| compound | space group | functional | formation energy [eV per atom] |
|---|---|---|---|
| PdSn | P63/mmc | PET-OMat-S (machine-learned potential) | -0.51 |